Simulation summary

At the r2SCAN-D4/SMD//B3LYP-D4 with 12 explicit outer waters level, the solution-phase equilibrium [Pt(C5H7O2)(H2O)2]⁺ ⇄ [Pt(C5H7O2)(OH)(H2O)] + H⁺ (solvent: water) (ligand, in any protonation state: acetylacetonate) (remark: the same calculation in ωB97M-V/SMD missed its lab check; the method's mean absolute error on like measurements is 2.6 log units) shows a pKa at 25 °C of 1.5. According to DLPNO-CCSD(T)/CBS//B3LYP-D4 plus ωB97M-V/SMD solvation with no outer waters, the aqueous equilibrium [Zr(OH)4(H2O)2] + C5H9NO2 ⇌ [Zr(C5H8NO2)(OH)3(H2O)] + 2 H2O (ligand, in any protonation state: L-prolinate) (remark: not checked against measurements, and ωB97M-V/SMD's mean absolute error on binding constants is 9.3 log units) has a log10 of the equilibrium constant at 25 °C of 5.4. According to HSE06//r2SCAN+rVV10, initially clean anatase TiO2(001) after adsorption of 3.1 HF/nm² (cell area 1.28 nm²) (remark: a rebuilt layer, which a real surface needn't reach; the starting surface has a lower form) has a highest occupied level of the slab's upper half (relative to vacuum) of -8.66 eV and a lowest unoccupied level of the slab's upper half (relative to vacuum) of -4.79 eV. According to DFT (r2SCAN), a silver–hydrogen defect pair (Ag_Zn–H_i) in zinc blende ZnS in F-43m, No. 216 (charge 0, C3v symmetry, local vibrational mode: the highest of 4, mainly a stretch of S-H) has a share of the mode's kinetic energy (on the defect's H) of 0.97, a share of the mode's kinetic energy (on an S 1.37 Å from the defect's H) of 0.03 and an angle of the motion from a ⟨111⟩ direction (for the defect's H) of 0 degrees. At the hybrid DFT (HSE06) level, a vacant arsenic site (VAs) in cubic aluminum arsenide (spin-polarized, total moment 1 μB at charge state +2 and 0 μB at charge state +1) (remark: one charge is never the lowest (negative U)) shows a transition level above valence band (+2/+1) of 0.20 eV and a transition level below conduction band (+2/+1) of 1.89 eV. According to r2SCAN-D4//ωB97X-D3(BJ), the protonolysis reaction GeH4(g) + CH3SH(g) → GeH3SCH3(g) + H2(g) (remark: the same calculation in ωB97M-V missed its lab check on activation energies) has an activation enthalpy at 298 K (from separated reactants, singlet path) of 188.1 kJ/mol. At the ωB97M-V/SMD//B3LYP-D4 level, the aqueous cleavage of the In-O bond of [In(OH)3-OSi(OH)3]⁻ (a cluster model of a silicate of In) by OH⁻ (3 further explicit waters, etchant at 1 mol/L, hydrolysis) (remark: this method missed its lab check; continuum solvation is poor at so high a charge; includes the metal's uptake of water; the metal may hold too few waters; forms with a further bridge, which can be much lower, were left out) shows an electronic energy of the product complex relative to the separated reactants of -73.3 kJ/mol. According to DLPNO-CCSD(T)/CBS//B3LYP-D4 plus ωB97M-V/SMD solvation, the aqueous cleavage of the Si-H bond of Si(SiH3)3-H (a cluster model of silicon) by water (2 further explicit waters, in pure water, direct path with no adduct) (remark: this method missed its lab check) has a Gibbs energy of the reactant complex relative to the separated reactants (25 °C) of 27.8 kJ/mol, a Gibbs energy of the transition state relative to the separated reactants (Si-O forms, Si-H breaks and 3 H transfers, 25 °C) of 172.8 kJ/mol and a Gibbs energy of the product complex relative to the separated reactants (25 °C) of -14.8 kJ/mol. According to HSE06 on r2SCAN geometries, a Ga atom (bonded to 4 O; 2.99 Å from the defect) at an O vacancy holding one H (charge -1; as H on metal; the missing O was bonded to 3 In; nearest metals In at 1.8 Å, In at 2.3 Å, In at 2.5 Å, Zn at 2.9 Å and Ga at 3.0 Å) in In-Ga-Zn oxide (amorphous, 2:3:1 metal atomic ratio) (remark: such values missed their lab check; a learned potential made the glass; metals trap two of the electrons, and in HSE06 such forms are almost never as stable as charge +1) has a quadrupole coupling C_Q of ⁷¹Ga of 18.4 MHz. According to harmonic transition-state theory on rev-vdW-DF2, Al(CH3)2Cl2* → Al(CH3)2Cl* + Cl* on η2-CuAl(001) (Al/Cu-terminated, axis convention b < c < a) (remark: this method missed its lab check on barriers; no saddle, as the path falls straight to the products) has a log10 of the forward rate constant in s⁻¹ (200 °C) of 12.7, a log10 of the forward rate constant in s⁻¹ (300 °C) of 12.6, a log10 of the forward rate constant in s⁻¹ (400 °C) of 12.5 and a log10 of the backward rate constant in s⁻¹ (300 °C, per site at unit coverages) of 11.3. At the r2SCAN + one-dimensional multiphonon theory with HSE06 coupling level, a vacant tellurium site (VTe) in zinc blende ZnTe (spin-polarized, total moment 1 μB at charge state +1 and 0 μB at charge state 0) (remark: one charge is never the lowest (negative U); one vibration describes it poorly; from an extrapolated curve; such values missed their lab check badly, and real capture can be far faster) shows a direct multiphonon capture cross-section at 300 K (hole capture at charge 0) of 8.2e-17 cm². According to DD-RSH-CAM + a hydrogenic model with r2SCAN's band mass, cadmium substituting for gallium (CdGa) in luzonite AlGa3As4 (ordered alloy) (remark: this method missed its lab check) has a transition level above valence band (0/-1) of 0.04 eV and a transition level below conduction band (0/-1) of 1.85 eV. At the PBEsol on HSE06 geometries level, Mg on Hf's site next to Si on Hf's site in HfO2 in Pca21 (charge -1, spin 1/2, about C1 symmetry, nucleus: Mg with 6 O at 2.03 to 2.40 Å, part of the defect, 2.84 Å from the atom with the most spin) (remark: this charge is never the stable one; the electron may be partly the host's own; the isotropic part lacks core polarization) shows an isotropic ²⁵Mg hyperfine coupling a of 0.49 MHz and an axial ²⁵Mg hyperfine coupling b (A∥ = a + 2b) of -0.13 MHz. According to r2SCAN+rVV10, the reaction N-H* + W(NtBu)2(NMe2)2 → N-W(NtBu)(NHtBu)(NMe2)2* (addition across a double bond) on (0001) face of β-Si3N4 bearing 6.0 NH2 and 6.0 NH per 100 Å² (simulation cell of area 1.50 nm²) (remark: not checked against measurements) has an adsorption energy before reaction (negative if bound) of -0.84 eV, a reaction energy (from the separated reactants to the product) of -0.05 eV and a reaction energy (from the separated reactants to the product, at the best site found) of -0.35 eV. According to DFT (r2SCAN), interstitial H in amorphous Ga-Zn oxide (Ga:Zn = 1:1) (charge -1, with H bonded to Ga at 1.55 Å, Zn at 2.11 Å, and 2.28 Å from the nearest O) (remark: a learned potential made the glass; this method's wavenumbers just missed their lab check) has a highest harmonic wavenumber of H of 2022 cm-1. According to PBE0-D3(BJ)//ωB97X-D3(BJ), the pre-reaction complex for the gas-phase abstraction reaction GeCl2 + SiCl3 → GeCl + SiCl4 (S = 1/2) (remark: not checked against measurements) has an enthalpy at 298 K relative to the separated reactants of -114.5 kJ/mol. According to ωB97M-V with measured sublimation enthalpies, the reaction Ru(CH2CHCHCH2)(PhEt)(g) + 8 N2O(g) → Ru(s) + PhEt(g) + 4 CO2(g) + 3 H2(g) + 8 N2(g) (PhEt: ethylbenzene) (remark: this method missed its lab check) has a reaction enthalpy at 298 K of -25.56 eV. At the PBE0-D3(BJ)//ωB97X-D3(BJ) level, the gas-phase dissociative electron attachment e⁻ + In(OH)(Me-amd)2 → In(Me-amd)2 + OH⁻ (Me-amd: N,N'-dimethylacetamidinato) (remark: not checked against measurements) shows a thermochemical threshold energy at 0 K of 2.20 eV. At the r2SCAN-D4//ωB97X-D3(BJ) level, the gas-phase protolysis Ni(CH2CHCH2)2 + HBr → Ni(CH2CHCH2)Br + CH3CHCH2 (remark: the same calculation in ωB97M-V missed its lab check on activation energies) shows an activation enthalpy at 298 K (from separated reactants, singlet path) of -6.0 kJ/mol. At the hybrid DFT (HSE06) level, Be on Ga's site next to Fe on Ga's site in wurtzite GaN in P63mc (charge -1, spin 5/2, about C1 symmetry, nucleus: Ga with 4 N at 1.93 to 1.97 Å, 3.12 Å from the atom with the most spin, mean of 2 alike) shows a quadrupole coupling eQVzz/h of ⁶⁹Ga of -8.59 MHz, a field-gradient asymmetry η of 0.82, a net spin on the atom (in its Voronoi cell) of 0.011 electrons, a net s spin on the atom (in its PAW sphere) of 0.003 electrons, a net p spin on the atom (in its PAW sphere) of 0.005 electrons and a net d spin on the atom (in its PAW sphere) of 0.004 electrons. According to transition-state theory on rev-vdW-DF2//r2SCAN+rVV10, the etch step CH2F2(g) → CH2F (on 1 O and 1 Sn) + F (on 1 Sn) (CH2F2 breaking its C-F bond) on clean rutile-type SnO2(110) (in-plane cell area of 1.29 nm²) (remark: not checked against measurements; sensitive to the slab's thickness) has a log10 of the rate of crossing the barrier in s⁻¹ (from the gas at 1 Torr, per free site, 25 °C) of -5.2, a log10 of the rate of crossing the barrier in s⁻¹ (from the gas at 1 Torr, per free site, 250 °C) of -2.6, a log10 of the rate of crossing the barrier in s⁻¹ (from the gas at 1 Torr, per free site, 600 °C) of -0.9, a log10 of the rate constant of crossing the barrier in s⁻¹ (from the adsorbed state, 25 °C) of -4.9, a log10 of the rate constant of crossing the barrier in s⁻¹ (from the adsorbed state, 250 °C) of 2.5 and a log10 of the rate constant of crossing the barrier in s⁻¹ (from the adsorbed state, 600 °C) of 6.5. At the RPBE//r2SCAN+rVV10 level, the ligand transfer F* + Al(C2H5)3 → C2H5* + AlF(C2H5)2, which hands C2H5 to a top Ga atom (originally bonded to 5 F) on five-coordinate site of GaF3(01-12) (cell area 2.01 nm²) (remark: r2SCAN+rVV10 missed its lab check on barriers; a lower path may exist) shows an activation barrier (from the adsorbed state) of 0.99 eV, a transition-state energy (relative to the separated reactants) of -0.16 eV and a reverse barrier (from the adsorbed products) of 0.43 eV. According to DFT-PBEsol, Ba/W co-substituted HfO2 (monoclinic, P21/c) with cation fractions of 3.12% and 3.12%, respectively (fully relaxed Hf30BaWO64 supercell, one special quasi-random structure) (remark: not checked against measurements) has a calculated band gap (counting any defect levels) of 2.01 eV. According to RPBE, Pd at the Σ19 (331)[1-10] symmetric tilt grain boundary in fcc Cu (one solute atom per 1.11 nm²) (remark: the same calculation in r2SCAN missed its lab check) has a segregation energy from a substitutional site in bulk Cu (negative if bound) (most stable site) of -0.14 eV. At the r2SCAN+rVV10 level, a single Pt adatom at a B step (with a triangular microfacet) of Au(111) (remark: the adatom is metastable, as it's lower once it enters or rearranges the surface) shows an energy at the step's foot relative to the terrace of -1.090 eV. According to CCSD(T)//ωB97X-D3(BJ), the protonolysis reaction Ga(C2H5)2(NH2)(g) + NH3(g) → Ga(C2H5)(NH2)2(g) + C2H6(g) (remark: the same calculation in ωB97M-V missed its lab check on activation energies; its basis overbinds saddles with such heavy atoms, so the barrier is probably too low) has an activation enthalpy at 298 K (from separated reactants, singlet path) of 91.6 kJ/mol. At the HSE06-D3(BJ)//r2SCAN+rVV10 level, the reaction O-Zr(NEtMe)3* + H2S → O-Zr(NEtMe)2(SH)* + HNEtMe (co-reactant's ligand exchange; following O-H* + Zr(NEtMe)4 → O-Zr(NEtMe)3* + HNEtMe; the grafted Zr is bonded to one O and one OH of the surface) on (101) face of α-cristobalite (SiO2) bearing 4.9 single silanols (≡Si–OH) per square nanometre (simulation cell of area 1.63 nm²) (remark: r2SCAN+rVV10 missed its lab check on barriers) shows an activation barrier (from an intermediate) of 0.60 eV, a transition-state energy (relative to the separated reactants) of -0.19 eV, a reverse barrier (from an intermediate) of 1.22 eV and an overall barrier (largest rise from any state to a later one, desorption included) of 1.12 eV. At the PBE0-D3(BJ)/SMD//B3LYP-D4 level, the Zr-O bond-breaking step in wet etching of ZrO2 (modeled by the Zr(OH)3-OZr(OH)3 cluster) by liquid water (microsolvated by 4 additional waters, hydrolysis in pure water) (remark: this method missed its lab check; includes the metal's uptake of water; the metal may hold too few waters; forms with a further bridge, which can be much lower, were left out) shows a Gibbs energy of the reactant complex relative to the separated reactants (25 °C) of -62.8 kJ/mol, a Gibbs energy of the transition state relative to the separated reactants (Zr-O breaks, 25 °C) of -17.9 kJ/mol and a Gibbs energy of the product complex relative to the separated reactants (25 °C) of -39.8 kJ/mol. According to r2SCAN+rVV10//rev-vdW-DF2, IrF6_ad on the IrAl(110) facet terminated by both Al and Ir and already bearing H adatoms at an areal density of 7.8 nm⁻² (A = 1.02 nm²) (remark: the same calculation in rev-vdW-DF2 missed its lab check on clean surfaces; the layer rearranges into a higher form than its reference, and a lower one may exist; an adsorbed state may be short-lived) has an adsorption energy (negative if bound) of -4.53 eV. At the r2SCAN+rVV10 level, a surface Al atom (bonded to 3 N, and to Cl of the adsorbate; 1.5 Å below the adsorbate-free surface's top heavy atom) beside reacted SiH2Cl2 (split into ClFH2Si (with F from the slab, with no bond to the surface) and Cl (on Al)) on AlN(10-10), with one F on each top Al and one H on each top N (coverage 1.08 per nm²) (remark: other products may be lower) shows a bond length Al-N of 1.89 Å and a bond length Al-Cl (to the adsorbate) of 2.12 Å. At the binary-encounter-Bethe (BEB) theory on G0W0 levels//ωB97X-D3(BJ) level, gaseous [ZnF2]2 (name: zinc difluoride dimer) (remark: not checked against measurements) shows an electron energy at the peak of the ionization cross section of 134 eV. At the DFT (r2SCAN) level, an O atom (bonded to 2 In and 2 Zn; 3.90 Å from the defect) at interstitial H (charge +1; as a hydroxyl; nearest metals Zn at 2.5 Å, Zn at 2.5 Å, In at 2.6 Å, Zn at 2.9 Å and Zn at 2.9 Å) in amorphous In-Zn mixed oxide with a molar In-to-Zn ratio of 1:1 (remark: not checked against measurements; a learned potential made the glass; without the cell's charged background, about 0.2 eV higher per unit of positive charge; with the core hole its sign may differ) shows an initial-state O 1s binding-energy shift (relative to its element's mean in the defect-free film) of 0.39 eV and an initial-state O 1s binding-energy shift (relative to the same atom without the defect) of 0.00 eV.